DFT results

## HgAl₂S₄ (100) surface [No. 82]
r2SCAN meta-GGA results
γ_surf: 0.54 J m-2